Simulation summary

Within transition-state theory on rev-vdW-DF2//r2SCAN+rVV10, bis(ethylcyclopentadienyl)ruthenium adsorbed on a full inhibitor layer of butylphosphonic acid (bound by BuPO3H2 + OH* → PC4H10O3* + H2O; 4.7 per nm²), less one molecule per cell, on amorphous Ta2O5 with 4.7 OH per nm² (1.27 nm² cell) (remark: not checked against measurements; one patch of a glass that a learned potential made; the reference layer relaxed to a lower form; the slab has a lower form; with estimated vibrations) is found to have an Arrhenius parameter Ea of molecular desorption at 250 °C of 0.57 eV, a log10 k_des (k_des in s⁻¹) for desorption of the intact molecule at 150 °C of 11.4 and a log10 k_des (k_des in s⁻¹) for desorption of the intact molecule at 250 °C of 12.7. Within r2SCAN + T-matrix and Boltzmann transport, a Zn substitutional (Zn_C) in diamond (C) (charge -2, no free-carrier scattering) (remark: this method missed its lab check on dopants that give free carriers) is found to have a κ_lat(300 K) at a defect concentration of 1×10¹⁷ cm⁻³ of 2320 W m-1 K-1, a lattice thermal conductivity at 300 K for a defect concentration of 1 × 10¹⁸ cm⁻³ of 2160 W m-1 K-1, a 300 K lattice thermal conductivity at a defect density of 1E19 cm-3 of 1500 W m-1 K-1 and a κL at 300 K with 1 × 10²⁰ defects/cm³ of 562 W m-1 K-1. polar orthorhombic (Pca21) ZrO2 with Sn on 6.25% of the cation sites (stress-free, one quasi-random Zr30Sn2O64 cell, uniform polarization reversal with oxygen crossing the cation planes, through Pbcm) was studied in r2SCAN+rVV10 (remark: not checked against measurements), where its energy barrier to polarisation reversal, ΔEb equals 129.5 meV per formula unit, its ΔE between final and initial polarization states, E_final − E_initial, with dopants kept on their original sites equals 0.2 meV per formula unit and its spontaneous polarisation along c, taken as half the switched charge equals 68.5 μC cm⁻². Within CCSD(T)//ωB97X-D3(BJ), the gas-phase dissociation SiH2(NHMe2) → SiH(NHMe2) + H (remark: not checked against measurements) is found to have a dissociation energy at 0 K of 3.34 eV. The reaction SiH3(NiPr2) → SiH2(NiPr2)* + H* (SiH3(NiPr2) = (diisopropylamino)silane) on pristine W(110) (1.13 nm² cell, gas at 10 Pa) was studied in transition-state theory on rev-vdW-DF2//r2SCAN+rVV10 (remark: this method missed its lab check on sticking probabilities; an upper limit; no saddle was found), where its log10 γ (γ = reaction probability per collision) at 250 °C equals 0.0. oxygen transfer from CH2C(O)CHCC* to the Sc/Si-terminated ScSi(010) surface (c < a < b axis convention) to give CH2CCHCC* and O* was studied in RPBE//rev-vdW-DF2, where its ETS − EIS, with the adsorbed reactant as initial state equals 1.56 eV. an interstitial H2 molecule in 1:4:1 amorphous In-Ga-Zn oxide (ratio In:Ga:Zn) (mean over sites beside voids) was studied in r2SCAN + transition-state theory (remark: a learned potential made the glass; not checked against measurements), where its common logarithm of the H2 jump rate over the lowest barrier, per second, 100 °C, charge state 0 equals -3.3, its common logarithm of the H2 jump rate over the lowest barrier, per second, 250 °C, charge state 0 equals 1.2 and its common logarithm of the H2 jump rate over the lowest barrier, per second, 400 °C, charge state 0 equals 3.7. the surface step CH3C(CH)NC* + O* → CH3C(C)NC* + OH* on the (111) face of nickel was studied in rev-vdW-DF2, where its r(C···H) of the scissile bond in the transition structure equals 1.45 Å, its H-O separation at the saddle point for the nascent bond equals 1.28 Å, its transition-state imaginary-mode wavenumber with immobile slab atoms, sign dropped equals 1681 cm-1, its net atomic Bader charges summed over the adsorbate in the transition state equals -1.42 e and its zero-point vibrational energy correction to the forward reaction barrier equals -0.14 eV. Within HSE06 on r2SCAN geometries, an O atom (bonded to 1 Ga and 3 Zn; 2.80 Å from the defect) at an O vacancy holding one H (charge -1; as H on metal; the missing O was bonded to 1 In, 1 Ga and 1 Zn; nearest metals Ga at 1.8 Å, Zn at 1.9 Å, In at 2.6 Å, Ga at 2.8 Å and Ga at 3.4 Å) in low-density a-InGaZnO4 model with ρ = 5.53 g·cm⁻³ (remark: such values missed their lab check; a learned potential made the glass; metals trap two of the electrons, and in HSE06 such forms are almost never as stable as charge +1) is found to have a ¹⁷O quadrupolar coupling constant C_Q of -2.31 MHz. the isolated neutral K–Hf diatomic system (lowest electronic state found, spin-unrestricted) was studied in scalar-relativistic r2SCAN, where its ⟨S²⟩ at 0.7 Å equals 3.76, its ⟨S²⟩ at 0.8 Å equals 0.76, its ⟨S²⟩ at 0.9 Å equals 0.77, its ⟨S²⟩ at 1 Å equals 0.76, its ⟨S²⟩ at 1.1 Å equals 0.75 and its ⟨S²⟩ at 1.2 Å equals 3.76. the gas-phase ion-pair formation e⁻ + SiHCl2Br → SiCl2Br⁺ + H⁻ + e⁻ was studied in CCSD(T)//ωB97X-D3(BJ) (remark: not checked against measurements), where its minimum energy thermochemically required for the reaction at 0 K equals 10.90 eV. Within r2SCAN meta-GGA, wurtzite GaN with In on 33.3% of the cation sites ((0001) film at -3% biaxial strain, one quasi-random Ga32In16N48 cell) (remark: not checked against measurements) is found to have a unit-cell dimension a of 3.204 Å and a lattice constant c of 5.457 Å. a single N atom on freestanding pristine 1L h-BN (at the transition state for passing through) was studied in RPBE-D3(0) on r2SCAN+rVV10 geometries (remark: bonds of the sheet break open; changing places with one of the sheet's atoms may be far easier; changing places with one of the sheet's atoms is probably far easier), where its net spin magnetisation equals 1 Bohr magnetons. the symmetric tilt boundary on the (11-27) plane of hcp hafnium, rotation axis [1-100] was studied in r2SCAN meta-GGA (remark: may depend on the cell's size), where its shortest hafnium-hafnium distance equals 2.76 Å. Within DFT-LDA, planar-constrained hexagonal h-Al0.75Sc0.25N with 8.33% of the cations replaced by La (clamped to the wurtzite phase's (0001) plane at 0% biaxial strain, one quasi-random Al32Sc12La4N48 cell) (remark: not checked against measurements) is found to have a unit-cell dimension a of 3.272 Å and a lattice constant c of 4.565 Å. Within harmonic transition-state theory on optB88-vdW//rev-vdW-DF2, the reaction C2H4* → CH2CH* + H* on Mo/Si-terminated tetragonal MoSi2(110) (remark: the same calculation in rev-vdW-DF2 missed its lab check on barriers) is found to have a log10 of the forward rate constant in s⁻¹ at 200 °C of 8.1, a log10 of the forward rate constant in s⁻¹ at 300 °C of 9.0, a log10 of the forward rate constant in s⁻¹ at 400 °C of 9.7, a log10 kb (s⁻¹ per site, unit coverages) at 300 °C of 8.7 and a base-10 logarithm of the reactive sticking coefficient at 300 °C of 0.0. the 180° domain wall on (10-10) in wurtzite Al0.833Sc0.083B0.083N (the zigzag inversion boundary IDB*, one random arrangement of 216 sites) was studied in r2SCAN on r2SCAN+rVV10 geometries (remark: not checked against measurements; the walls aren't all flat), where its EDW equals 239 mJ/m² and its average domain wall migration barrier per unit area for a one-step advance of a flat wall equals 506 mJ/m². Within r2SCAN + Boltzmann transport, hcp Ru(11-20) under a thin melt-quenched RuO2 layer (layer of 41 atoms per nm², mean of 2 samples, 80 Å² surface cell) (remark: this method missed its lab check; a learned potential made the layer) is found to have a fraction of drift momentum lost in surface scattering, 1 - p (0 if specular) of 0.771, a thickness-normalized surface resistivity contribution, Δρ·t per surface, thick film, current-direction average of 5.94 μΩ cm nm, a one surface's contribution to (ρ − ρ0)d in a thick film with current along [0001] of 3.45 μΩ cm nm and a one surface's contribution to (ρ − ρ0)d in a thick film with current along [1-100] of 8.43 μΩ cm nm. Within CCSD(T)//PBE0-D3(BJ), the gas-phase reaction LiEt → LiH + C2H4 (remark: not checked against measurements) is found to have a reaction enthalpy at 298 K of 80.5 kJ mol⁻¹. The band of the antisymmetric Ge-H stretch of GeH3 bonded to Ge (one mode per cell) at the reacting site before the step GeH3* → GeH* + H2(g) (at two bonded surface atoms (Ge-GeH3 and Ge-H)) on otherwise H-saturated Si(110) surface (1.3 nm² cell) was studied in r2SCAN+rVV10, where its harmonic frequency equals 2131 cm-1, its Morse-estimated fundamental ν01 equals 2053 cm-1 and its harmonic frequency ω of the deuterated analog (D for H) equals 1520 cm-1. wurtzite AlN co-doped with Zn on 2.08% of cation sites and O on 2.08% of anion sites (stress-free, one quasi-random Al47ZnN47O cell, uniform polarization reversal through the layered hexagonal structure) was studied in DFT (PBEsol), where its spontaneous polarisation along c, taken as half the switched charge equals 133.0 μC cm⁻². the reaction cyclo[CH2CH2CH2CH2CH2CH]* → cyclo[CH2CH2CH2CH2CHCH]* + H* on Si-terminated TiSi(210) (axes b < c < a) was studied in harmonic transition-state theory on RPBE//rev-vdW-DF2, where its log10 of the forward rate constant in s⁻¹ at 200 °C equals 6.6, its log10 of the forward rate constant in s⁻¹ at 300 °C equals 7.9, its log10 of the forward rate constant in s⁻¹ at 400 °C equals 8.8 and its log10 kb (s⁻¹ per site, unit coverages) at 300 °C equals 7.2. C on N's site in wurtzite AlN [P63mc] (charge -1, no free-carrier scattering, 1e20 defects/cm³, 300 K, relaxation-time approximation) was studied in r2SCAN + T-matrix and Boltzmann transport (remark: this method missed its lab check on dopants that give free carriers; the defect's scattering is probably a little low; the change in the bonds probably reaches beyond the atoms calculated), where its frequency below which phonons carry 50% of the heat equals 4.8 THz and its phonon MFP at 50% thermal conductivity accumulation equals 320 nm. Within PBE0-D3(BJ)//ωB97X-D3(BJ), the gas-phase dissociative ionization e⁻ + BCl(OMe) → B(OMe)⁺ + Cl + 2 e⁻ (remark: not checked against measurements) is found to have a minimum energy thermochemically required for the reaction at 0 K of 12.23 eV. Within rev-vdW-DF2, the reaction NH3* + O* → NH2* + OH* on Rh(211) is found to have a r(N···H) of the scissile bond in the transition structure of 2.42 Å, a H-O separation at the saddle point for the nascent bond of 0.99 Å, a transition-state imaginary-mode wavenumber with immobile slab atoms, sign dropped of 188 cm-1, a net atomic Bader charges summed over the adsorbate in the transition state of -0.70 e and a zero-point vibrational energy correction to the forward reaction barrier of -0.08 eV. an interstitial O2 molecule in amorphous In-Ga-Zn oxide (In:Ga:Zn = 4:2:3) was studied in HSE06 hybrid DFT (remark: a learned potential made the glass; not checked against measurements, and a related check on crystals missed), where its standard deviation over sites beside voids of the effective correlation energy U equals 0.18 eV. vapor-phase SiCl2 insertion into a bond of MoOCl3 producing MoO(SiCl3)Cl2 was studied in ωB97M-V//ωB97X-D3(BJ) (remark: this method missed its lab check on activation energies), where its transition-state enthalpy at 298 K (relative to the separated reactants, doublet path, step 2 of 2) equals -123.7 kJ/mol. Within r2SCAN+rVV10 with PBEsol's Born charges and ε∞, perovskite SrTiO3 with 1 Ti for Sr and 1 Sr vacancy in 8 formula units (lowest arrangement found, stress-free, space group P1, pseudocubic axes a ≤ b ≤ c, single domain at 0 K and fixed strain) (remark: this method missed its lab check; functionals give different space groups; the cell is polar, so this may be a frozen ferroelectric's response; omits the quantum motion that keeps real SrTiO3 non-polar) is found to have an average static permittivity ⟨εs⟩ of 59.4, a static dielectric tensor component εaa of 96.1, a static κ along the b axis of 56.4 and a static εr along c of 25.8. gaseous CH2I2 (name: diiodomethane) was studied in ωB97M-V without VV10//ωB97X-D3(BJ) (remark: not checked against measurements), where its static isotropic electronic polarizability α_iso equals 12.3 Å3. Within r2SCAN+rVV10, an Al atom (bonded to 3 N) of gaseous tris(diethylamido)aluminium (Al(NEt2)3) (isolated molecule) is found to have a shortest Al–N bond length of 1.78 Å and a longest Al-N bond distance of 1.79 Å. gaseous SnMe2F2⁺ (doublet, cation of: difluorodimethyltin) was studied in ωB97X-D3(BJ), where its ZPE correction equals 2.019 eV. Hf on Al's site in theta-Al2O3 [C2/m] (in its lowest form at each charge) was studied in DD-r2SCAN (remark: the supercell may bias an open shell's anisotropy; not checked against measurements), where its lowest principal value of the force dipole tensor at defect charge q = 0 (positive when it dilates the crystal) equals 10.8 eV, its middle principal value of the elastic dipole tensor Pij at q = 0 (positive = expands the crystal) equals 16.4 eV and its highest principal component of the elastic dipole tensor, P_max (charge state 0, positive for expansion of the host) equals 20.9 eV.